hexagonal close-packed Zr by PW91 → resistivity times mean free path, ρλ (in the basal plane) 15.06 10⁻¹⁶ Ω m², resistivity times mean free path, ρλ (along c) 9.307 10⁻¹⁶ Ω m²
In4AsN3 (#215) by GGA-PBE → bulk modulus 92 GPa
FeB-type HfSi, +1.5% biaxial strain in the (001) plane, other dimensions held by GGA-PBEsol → theoretical band gap 0.0 eV
cobalt nickel silicide (Co2NiSi6) (#164), +5.4% shear strain between [1-100] and [11-20] by GGA-PBE → mean distance to the nearest neighbour 2.294 Å, shortest distance from Si to its first shell of neighbours 2.283 Å, longest distance from Si to its first shell of neighbours 2.767 Å
strontium iron fluoride (Sr2FeF6) (#64) by PBE+U → net magnetic moment 0.4 μB/atom
cesium sodium lead bromide (CsNaPb2Br6) (#123), at 1 GPa by GGA-PBEsol → theoretical smallest direct gap 1.340 eV
SnPbSTe (#160) by GGA-PBEsol → mean electron effective mass 0.54 m_e
rubidium manganese oxide (Rb2Mn6O7) (#136) by PBE+U → net magnetic moment 0.0 μB/atom